Sc2TeS (R3m), (11-20) surface, 7.5 Å film
functional: PET-OMAD-S (machine-learned potential)
γ_surf: 1.0 J/m^2

Rh₂NiInB (P2/m, no. 10)
functional: r2SCAN
lattice constant a: 3.887 Å
cell length b: 4.108 Å
cell length c: 4.109 Å

CoIrCu4In6 (C2/m)
functional: vdW-DF
remark: doubtful: it includes the strain energy of another functional's geometry
alloy formation enthalpy from the P3̄m1 parent compounds CoCu₂In₃ and IrCu₂In₃: 0.218 meV/atom

BaPt₂Al₂ (I4/mmm, no. 139)
functional: r2SCAN+D3(BJ)+SOC
remark: doubtful: it includes the strain energy of another functional's geometry
formation enthalpy: -0.9 eV per atom

Ni₅Cu (P4/mmm, no. 123), (101) facet, 4.8 Å film
functional: PBEsol
net magnetization: 0.6 μB per atom

BaSrIrGa (R3m, no. 160)
functional: r2SCAN
formation enthalpy: -0.5 eV per atom

Ca4InSb (P4/mmm), (101) surface, 4.3 Å film
functional: PBEsol
ionisation energy: 2.5 eV

La₃Pt₂Zn₄ (C2/m, no. 12), V(Zn)⁰ center (next to 1 Pt and 2 Zn), 27-atom cell
functional: HSE06
electronic DOS in a window of about ±0.4 eV centered on the Fermi energy: 0.604 states/eV per atom